At the DFT (r2SCAN) level, lutetium oxyhydride (Pnma) shows a calculated density of 9.20 g/cc, a signed distance to the hull of all other phases (positive above) of 10 meV per atom and a cohesive energy per atom of 5.63 eV/atom.

At the DFT (r2SCAN) level, Heusler ScPd2Al (Fm-3m) (spin-orbit: if heavy) shows an α²F-weighted log-average phonon energy from r2SCAN, including any correction for SOC of 9.8 meV, a clean-limit λ_L (r2SCAN, SOC-corrected where applicable) of 41 nm, a r2SCAN superconducting coherence length in the clean limit, including any spin-orbit correction of 784 nm, a r2SCAN Fermi-surface spread of the superconducting gap Δ_k, including any spin-orbit correction of 102 % and a twice the first moment of the Eliashberg function α²F(ω) of 104 meV².

At the DFT (r2SCAN) level, the (20-21) surface of ZnSnN2 (P3m1) shows a surface formation energy of 1.32 J m-2.

According to DFT (r2SCAN), IrPO4 (Imma) has a shear modulus of elasticity of 69 GPa and a modulus of elasticity of 176 GPa.

At the DFT (r2SCAN) level, a (1 2 0) slab of Ta5As4 (I4/m) shows a workfunction of 3.90 eV.

According to DFT (r2SCAN), a (0001) slab of Ta2CuC (R-3m) has a surface formation energy of 1.99 J m-2.

According to DFT (r2SCAN), Mg2SeS (R3m) has a net spin moment of 0.00 μ_B/atom.

At the r2SCAN+rVV10 level, Pb2GeTeSe2 (P3m1) shows a net spin moment of 0.00 μ_B/atom.

At the Boltzmann equation in r2SCAN level, MnGe2O6 (P4_2/mnm) (temperature: 300, grain: 20) (remark: without scattering by spins) shows an average κ_L at 300 K (BTE, r2SCAN) of 36.55 W/m·K, a smallest principal value of the lattice thermal conductivity tensor at 300 K from the Boltzmann transport equation with r²SCAN of 32.53 W/m·K, a κ_L anisotropy (max/min) at 300 K from the r²SCAN phonon BTE of 1.37 and a r2SCAN orientationally averaged lattice thermal conductivity κ_lat for 20 nm grains at 300 K of 10.1 W/m·K.

At the Meep, on r2SCAN level, TaWSi4 (P4/mmm) shows a WGP ER (λ = 365 nm) of 60.3 dB and a wire-grid polarizer transmittance at 365 nm of 58 %.

At the DFT (r2SCAN) level, CsAlS2 (C2/c) shows a shear modulus of elasticity of 17 GPa and a modulus of elasticity of 42 GPa.

According to vdW-DF3-opt2, PdRe2O8 (C2) has a volume per atom of 15.6 Å3/atom.

At the r2SCAN+rVV10 level, Be2SiTe4 (I-4) shows a calculated density of 5.09 g/cc, a signed distance to the hull of all other phases (positive above) of 40 meV per atom and a cohesive energy per atom of 3.49 eV/atom.

According to DFT-PBEsol, TiNiPb (P-4m2) has a bulk modulus B of 125 GPa.

At the AMSET without the carriers' screening of phonons (r2SCAN's bands fitted to HSE06's, with spin-orbit coupling) level, TaCu3Po4 (P-43m) (temperature: 900, bands: hse06, carriers: electrons, doping: 19) shows an electron mobility at 900 K (AMSET) of 22 cm² V⁻¹ s⁻¹, an electron mobility μ_e at 900 K along the second-highest-mobility axis (AMSET) of 22 cm² V⁻¹ s⁻¹, a relative contribution of polar optical phonons to electron scattering in the pure crystal at 900 K of 79 %, a polar optical phonon scattering rate of electrons in the pure crystal at 900 K of 48.6 per ps, an AMSET-calculated mobility at 900 K for an electron concentration of 10¹⁹ cm⁻³ of 17 cm² V⁻¹ s⁻¹ and an electrical conductivity at an electron concentration of 10¹⁹ cm⁻³ and 900 K (AMSET) of 27 S/cm.

At the DFT-PBEsol level, Cu2ZnAl (P-3m1) shows a calculated density of 6.80 g/cc and a density of states at the Fermi level of 0.23 per eV per atom.